DFT results

1. Hf2InN3 [Immm]: PET-OMat-S (machine-learned potential) bulk modulus 176 GPa
2. hafnium gallium antimonide (Hf2GaSb3) [No. 115], lead atom occupying a gallium lattice site (PbGa), 1-in-4 replacement: r2SCAN lattice constant a 3.956 Å, lattice constant c 8.680 Å, mean distance from the doped site to its 8 nearest neighbours 2.984 Å, change in volume per atom 2.599 %
3. MoTaS2Se2 [P3m1], Sb substituting for S (next to 3 Ta), 1 in 8: rev-vdW-DF2 (remark: doubtful: it includes the strain energy of another functional's geometry) substitution energy 2.61 eV
4. rutile GeO2 [P42/mnm], (100) surface, 11.1 Å film: PBE electron affinity 6.24 eV
5. SnSi2Ge3 [No. 119], (1 0 0) facet, 8.1 Å thick hydrogen-passivated film: LDA ionization energy 4.23 eV
6. TaSi2 (tantalum disilicide), film with its surfaces parallel to the (0001) planes, thickness of about 9 Å, with substitution of the outermost Ta by Zr: PBEsol mean distance to the nearest neighbour 2.576 Å, height between the outermost atoms 6.918 Å, distance from a replaced site to the nearest atom of the rest of the film 2.699 Å
7. 4H-zinc sulphide, (10-10) facet, 16.7 Å slab: HSE06@PBE ionization energy 6.65 eV; vs expt.: ZnS (phase not stated): ionisation energy 7.5 eV (photothreshold)
8. WMoN2 [Imm2], (100) surface, 8.6 Å film: r2SCAN+rVV10 density of states within about 0.2 eV of the Fermi level 0.513 states/eV per atom
9. tin germanide (SnGe) [No. 25], (1 0 0) facet, 6.6 Å thick hydrogen-passivated film: PBE ionization energy 4.65 eV
10. beta-MgCl2 [P-3m1], sheet, 3 layers: rev-vdW-DF2 cleavage energy 0.20 J/m²
11. In3AsP2 [No. 36]: PET-OMAD-S (machine-learned potential) formation energy -0.20 eV per atom
12. SnCaZn2Hf4O12 [No. 71]: PBE (remark: doubtful: it includes the strain energy of another functional's geometry) formation energy -2.76 eV per atom